First-principles data

[r2SCAN+D4] C5H3NCl4 (Cm, #8): total magnetic moment per atom = 0.0 Bohr magnetons per atom